Calculated properties

Within PBEsol on rescaled r2SCAN geometries (VASP), N_Si at the ESF on the (111) plane in silicon (No. 227) (q = +1) (remark: not checked against measurements) is found to have a segregation energy (on the site nearest the fault plane, negative if bound) of 0.039 eV and a segregation energy (on the lowest site near the fault, negative if bound) of -0.001 eV. A vacant Ge site in zinc-blende SiGe (an ordered alloy, charge -2, spin 1, about D2d symmetry, nucleus: Ge with 4 Si at 2.40 to 2.41 Å, 6.26 Å from the atom with the most spin, mean of 8 alike) was studied in r2SCAN on HSE06 geometries (remark: a lower, rearranged state exists; the state is in doubt; the isotropic part lacks core polarization), where its isotropic ⁷³Ge hyperfine coupling a equals -0.98 MHz and its axial ⁷³Ge hyperfine coupling b (A∥ = a + 2b) equals -0.18 MHz. Within r2SCAN+rVV10, the reaction Zr-O + H2O → Zr-OH + H-O of one molecule with one Zr-O bond in non-crystalline ZrO$_{2}$ (activated complex for one scissile bond (1.99 Å, chosen for a low TS), attacked Zr center bound to 6 O, leaving-group O to 2 Zr at 119° to the scissile bond) (remark: a learned potential made the glass; other bonds change too; the attacked bond doesn't fully break) is found to have a Bader charge of the attacked Zr of 2.62 e, a Bader charge of the leaving O of -1.29 e, a Bader charge of the molecule's O of -1.36 e and a Bader charge of the transferred H of 0.65 e. An O atom (neighbours Ga at 1.86 Å (which has 4 O), In at 2.08 Å (5 O), In at 2.09 Å (5 O)) in amorphous In-Ga-Zn-O (In:Ga:Zn = 1:1:2) (melt-quench model no. 3, without defects, 1 eV smearing, energy calibration from the experimental ZnO peak position) was studied in r2SCAN with half a core hole (remark: such values missed their lab check; a learned potential made the glass), where its onset of the O K-edge absorption (where the cross-section reaches 0.25 Mb) equals 532.24 eV, its centroid of the O K-edge absorption (over 528 to 548 eV) equals 538.45 eV, its peak energy of the O K-edge absorption (1st of 3 peaks) equals 534.3 eV, its peak energy of the O K-edge absorption (2nd of 3 peaks) equals 535.9 eV and its peak energy of the O K-edge absorption (3rd of 3 peaks) equals 538.0 eV. A Zn atom (bonded to 4 O; 2.90 Å from the defect) at an O vacancy (charge 0; the missing O was bonded to 1 In, 1 Ga and 2 Zn; nearest metals Ga at 1.5 Å, In at 2.0 Å, Zn at 2.1 Å, Zn at 2.8 Å and Zn at 2.9 Å) in amorphous In-Ga-Zn oxide (In:Ga:Zn = 5:1:6) was studied in LAK on r2SCAN geometries (remark: such values missed their lab check; a learned potential made the glass), where its quadrupole coupling C_Q of ⁶⁷Zn equals 38.5 MHz. the aqueous oxidation of the Si-Si bond of SiH-Si at a corner of a ten-atom cage cut from silicon and capped with H, as on a (111) face (a cluster model of silicon) by peracetic acid (microsolvated by 3 additional waters, 1 mol/L etchant, concerted oxidation) was studied in LC-ωPBE-D3(BJ)/SMD//B3LYP-D4 (remark: this method missed its lab check), where its Gibbs energy of the reactant complex relative to the separated reactants (25 °C) equals 19.5 kJ/mol, its Gibbs energy of the transition state relative to the separated reactants (2 Si-O bonds form, Si-Si breaks, O-O breaks and H transfer, 25 °C) equals 142.5 kJ/mol and its Gibbs energy of the product complex relative to the separated reactants (25 °C) equals -435.9 kJ/mol. CH$_{3}$CCCCH$_{2}$/Mo(110) was studied in RPBE//rev-vdW-DF2 (remark: the same calculation in rev-vdW-DF2 missed its lab check), where its formation energy (against CH4(g) and H2(g)) equals 5.19 eV. Bi substituting for Ta at the unstable stacking fault for 1/2[1$\bar{1}$1] slip on (110) in tantalum (No. 229) was studied in r²SCAN, where its Bader charge of Bi (on the site nearest the fault plane) equals -0.86 e, its distance from Bi to its nearest atom (on the site nearest the fault plane) equals 2.933 Å, its Bader charge of Bi (far from the fault) equals -0.85 e, its distance from Bi to its nearest atom (far from the fault) equals 2.967 Å and its relaxation volume (far from the fault) equals 6.1 Å³. Within r2SCAN+rVV10, the reaction Bi (second layer) + Ge (top layer) → Bi (top layer) + Ge (second layer) (direct exchange between the top two layers; the two bonded atoms swap places directly, with no adatom or vacancy to help) on clean Si(001)-2×1, with its top layer of Ge (2.36 nm² cell) is found to have a zero-point correction to the activation barrier of -0.02 eV and a zero-point correction to the reaction energy of 0.01 eV. Within unimolecular rate theory on ωB97M(2)//PBE0-D3(BJ), gaseous CH3CCCCH (10 Pa diluted in 100 Pa N$_{2}$) (remark: the same calculation in ωB97M-V missed its lab check on main-group rates; faster routes may be missing) is found to have a log10 of an upper bound on the total one-step unimolecular decomposition rate in s⁻¹ (100 °C) of -35.6, a log10 of an upper bound on the total one-step unimolecular decomposition rate in s⁻¹ (200 °C) of -24.5, a log10 of an upper bound on the total one-step unimolecular decomposition rate in s⁻¹ (300 °C) of -17.2, a log10 of an upper bound on the total one-step unimolecular decomposition rate in s⁻¹ (400 °C) of -12.1 and a temperature at which an upper bound on the total one-step unimolecular decomposition rate reaches 0.01 s⁻¹ of 755 °C. The reaction O-H* + SiHCl3 → O-SiHCl2* + HCl on non-crystalline SiO$_{2}$ with 4.1 surface OH groups per square nanometer (surface cell area 1.45 nm²) was studied in HSE06-D3(BJ)//r2SCAN+rVV10 (remark: r2SCAN+rVV10 missed its lab check on barriers; one patch of a glass that a learned potential made; the adsorbed and transition states count from slightly different forms of the surface; the reference surface relaxed to a lower form; the slab has a lower form), where its activation barrier (from the adsorbed state) equals 0.93 eV. *HCHO → *HCO + *H on t-WSi$_{2}$(112) (tetragonal phase, Si-terminated) was studied in RPBE//rev-vdW-DF2, where its activation barrier from the adsorbed reactant equals 1.26 eV and its energy of the transition state relative to the gas-phase reactant equals -0.01 eV. the gas-phase dissociation (SiMeCl2)2⁺ → CH3SiCl2SiCl2 + CH3⁺ (parent molecule: 1,1,2,2-tetrachloro-1,2-dimethyldisilane) was studied in ωB97M-V//ωB97X-D3(BJ) (remark: not checked against measurements), where its dissociation energy at 0 K equals 4.53 eV. Within PBE0-D3(BJ)/SMD//B3LYP-D4, the wet-etch reaction in which aqueous NH$_{2}$O⁻ breaks the Ge-Ge bond of germanium modeled as a Ge(GeH$_{3}$)(OH)$_{2}$-GeH$_{3}$ cluster (3 additional explicit water molecules, 1 M etchant, associative mechanism) (remark: this method missed its lab check) is found to have a Gibbs energy of the reactant complex relative to the separated reactants (25 °C) of -7.4 kJ/mol, a Gibbs energy of the first intermediate relative to the separated reactants (adduct, 25 °C) of 13.2 kJ/mol, a Gibbs energy of the second transition state relative to the separated reactants (Ge-Ge breaks, 25 °C) of 58.0 kJ/mol, a Gibbs energy of the second intermediate relative to the separated reactants (with the bond broken and a new group on the center, 25 °C) of 45.4 kJ/mol, a Gibbs energy of the third transition state relative to the separated reactants (H transfer, 25 °C) of 69.3 kJ/mol and a Gibbs energy of the product complex relative to the separated reactants (25 °C) of 11.5 kJ/mol. The etch step (*C)3Si(OH) + HF(g) → (*C)2SiF(OH) + *CH (HF breaking the Si-C back bond) on (0001) face of 4H-SiC with every outermost silicon atom terminated by a single OH (cell area 0.98 nm²) was studied in r2SCAN+rVV10 (remark: on the hexagonally stacked one of this polytype's two terraces), where its highest occupied level of the slab (before the step, relative to vacuum) equals -5.79 eV, its lowest unoccupied level of the slab (before the step, relative to vacuum) equals -3.01 eV and its change in the cell's outward dipole (at the transition state, from the surface before the step) equals -0.03 e Å. Within ωB97M-V/SMD//B3LYP-D4, the first transition state in the aqueous cleavage of the Si-N bond of SiF3-NHSiH3 (a cluster model of silicon nitride) by HF2⁻ with NH4⁺ (3 further explicit waters, etchant at 1 mol/L, its parts already together, associative path; at this point: Si-F forms) (remark: the vibrations don't confirm a saddle) is found to have a Si-N Wiberg bond order (bond to the leaving group) of 0.86, an intrinsic atomic orbital charge on the central Si of 2.07 e and an intrinsic atomic orbital charge on the leaving N of -1.22 e. the gas-phase dissociative electron attachment e⁻ + InMe(OiPr) → In(OiPr)⁻ + CH3 was studied in r2SCAN-D4//ωB97X-D3(BJ) (remark: not checked against measurements), where its thermochemical threshold energy at 0 K equals 0.30 eV. Within HSEsol, a vacant Mg site in magnesium oxide (ground-state configuration in each charge state) (remark: not checked against measurements) is found to have an isotropic principal value of the elastic dipole (positive if it expands the crystal) (charge -2, Fermi level at the valence band top) of 4.7 eV. an isolated Ti adatom at the A step of stepped Ni(111) (square microfacet) was studied in transition-state theory on RPBE (remark: the same calculation in r2SCAN+rVV10 missed its lab check on barriers; only a scale, as the barrier is under 3 kT), where its rate per path of hopping on the terrace (250 °C) equals 2.8e+11 s⁻¹ and its rate per path of hopping on the terrace (400 °C) equals 4.8e+11 s⁻¹. Within transition-state theory with Eckart tunneling on r2SCAN-D4//ωB97X-D3(BJ), the homogeneous gas reaction in which SiBr4 and AlCl3 swap ligands to yield SiBr3Cl and AlBrCl2 (remark: not checked against measurements) is found to have a log10 of the rate constant in cm³ molecule⁻¹ s⁻¹ (100 °C, high-pressure limit) of -23.2, a log10 of the rate constant in cm³ molecule⁻¹ s⁻¹ (200 °C, high-pressure limit) of -21.4, a log10 of the rate constant in cm³ molecule⁻¹ s⁻¹ (300 °C, high-pressure limit) of -20.3 and a log10 of the rate constant in cm³ molecule⁻¹ s⁻¹ (400 °C, high-pressure limit) of -19.4. Within r2SCAN on r2SCAN+rVV10 geometries, the reaction Si-O + NH3 → Si-NH2 + H-O of one molecule with one Si-O bond in amorphous Si4O5N2 (at one 1.65 Å bond picked for a low transition state, with the attacked Si bonded to 2 O and 2 N, and the leaving O to 2 Si at an angle of 91° to the bond) (remark: the same calculation in r2SCAN+rVV10 missed its lab check on reaction energies; a learned potential made the glass) is found to have a reaction energy (from the free gas and the empty glass, negative if favourable) of -0.17 eV. The reaction Ru(dmbd)(CO)3 → RuC9H10O3(NH2)* (in which the surface's Si-N bond parts, with what it took from the surface in brackets; Ru(dmbd)(CO)3 = tricarbonyl(2,3-dimethylbutadiene)ruthenium) at a full inhibitor layer of acetic acid (bound by AcOH + NH2* → C2H3O2* + NH3; 4.3 per nm²), less one molecule per cell, on amorphous Si3N4 with 4.3 NH2 and 4.3 NH per nm² (1.16 nm² cell, gas at 10 Pa) was studied in transition-state theory on r2SCAN+rVV10 (remark: not checked against measurements; an unconfirmed saddle; its edge-sharing tetrahedra may be unusually reactive; one patch of a glass that a learned potential made; the slab has a lower form; with estimated vibrations), where its Arrhenius activation energy of the reaction from the adsorbed state (250 °C) equals 1.66 eV, its log10 of the prefactor of the reaction from the adsorbed state in s⁻¹ (250 °C) equals 11.4, its log10 of the rate constant of the reaction from the adsorbed state in s⁻¹ (250 °C) equals -4.5, its log10 of the reverse rate constant in s⁻¹ (250 °C) equals -2.2 and its log10 of the reaction probability per collision (250 °C) equals -16.6. the gas-phase DEA reaction RhF(OH) + e⁻ → Rh(OH)⁻ + F was studied in B2GP-PLYP-D3(BJ)//ωB97X-D3(BJ) (remark: not checked against measurements; a ground state's spin is unsure), where its thermochemical threshold energy at 0 K equals 3.39 eV. Within PBE0-D3(BJ), the gas-phase reaction VCl3(NMe2) → VCl3 + NMe2 (remark: not checked against measurements) is found to have a bond dissociation enthalpy at 298 K of 256.9 kJ/mol and a reaction entropy at 298 K and 1 bar of 182 J/(mol K). Within ωB97M-V//ωB97X-D3(BJ), the gas-phase reaction HN(CH3)2 + Si(OH)3(Si(OH)3) → SiH(OH)3 + Si(OH)3(N(CH3)2) (second reactant: a molecular model of an oxygen vacancy, which is an Si-Si bond; surface modeled: silica) is found to have a Eckart tunneling factor at the highest transition state (100 °C) of 1, a Eckart tunneling factor at the highest transition state (200 °C) of 1, a Eckart tunneling factor at the highest transition state (300 °C) of 1 and a Eckart tunneling factor at the highest transition state (400 °C) of 1. Within rev-vdW-DF2, the sublimation 1/2 Ti2(C10H15N)2(NMe2)4(s) → TiC14H27N3(g) (C10H15N has SMILES [N-2]C12CC3CC(CC(C3)C1)C2) (molecular crystal, space group P21/c, 2 formula units per primitive cell) (remark: this method missed its lab check on differences between like compounds; this functional's sublimation energies depend on the pseudopotentials) is found to have a static sublimation energy (no vibrations) of 290.1 kJ/mol and a sublimation enthalpy at 298 K (estimated as the static energy minus 2RT) of 285.1 kJ/mol. NiAl (Pm-3m) (in shear on (110) along [1-11], other stresses relaxed) was studied in r²SCAN, where its distance between the Ni-Ni neighbours that the load stretches most (at 0% shear strain) equals 2.860 Å, its distance between the Ni-Ni neighbours that the load stretches most (at 1.4% shear strain) equals 2.882 Å, its distance between the Ni-Ni neighbours that the load stretches most (at 3.5% shear strain) equals 2.919 Å, its distance between the Ni-Ni neighbours that the load stretches most (at 7% shear strain) equals 2.985 Å, its distance between the Ni-Ni neighbours that the load stretches most (at 10.5% shear strain) equals 3.055 Å and its distance between the Ni-Ni neighbours that the load stretches most (at 14% shear strain) equals 3.129 Å. An O atom (bonded to 2 Ga and 1 Zn; to 1 Ga and 3 Zn without the defect; 3.95 Å from the defect) at an O vacancy (charge +2; the missing O was bonded to 1 In, 1 Ga and 1 Zn; nearest metals In at 2.1 Å, Zn at 2.2 Å, Ga at 2.4 Å, Zn at 2.9 Å and Zn at 3.0 Å) in amorphous InGaZnO4 was studied in r²SCAN (remark: not checked against measurements; a learned potential made the glass; without the cell's charged background, about 0.2 eV higher per unit of positive charge; with the core hole its sign may differ), where its initial-state O 1s binding-energy shift (relative to its element's mean in the defect-free film) equals 0.39 eV and its initial-state O 1s binding-energy shift (relative to the same atom without the defect) equals 0.12 eV. Within HSE06 ΔSCF on r2SCAN+rVV10 geometries, an N atom (bonded to 2 Si and Ge; one of 2 alike) of gaseous bis(bis(trimethylsilyl)amido)germanium (Ge(hmds)2) (gas phase, single molecule) is found to have a core-level N 1s binding energy (from the vacuum level, calibrated to one measured line) of 402.25 eV and a core-level N 1s binding-energy shift (relative to N bonded to 3 H in gaseous NH3) of -3.27 eV. the Σ11 (441)/(-2-25)[1-10] asymmetric tilt grain boundary in CsCl-type IrAl was studied in GGA-PBEsol (remark: not checked against measurements), where its grain boundary energy equals 1.443 J/m². Within r2SCAN+rVV10//rev-vdW-DF2, the reaction Rh(acac)2* + H* → Rh(acac)* + Hacac* on Al/Rh-terminated RhAl(110) (Hacac: acetylacetone (enol), acac: acetylacetonate) (remark: this method puts whole depositions too far uphill) is found to have a reaction energy (each species adsorbed separately) of 0.44 eV. An In atom (bonded to 5 O; 3.58 Å from the defect) at an O vacancy holding two H (charge 0; as two H on metals; the missing O was bonded to 3 In and 1 Zn; nearest metals In at 1.9 Å, In at 2.5 Å, In at 2.5 Å, Zn at 2.6 Å and In at 3.6 Å) in amorphous In-Ga-Zn oxide (In:Ga:Zn = 5:1:3) was studied in r²SCAN (remark: not checked against measurements; a learned potential made the glass; with the core hole its sign may differ), where its initial-state In 1s binding-energy shift (relative to its element's mean in the defect-free film) equals 0.27 eV and its initial-state In 1s binding-energy shift (relative to the same atom without the defect) equals -0.14 eV.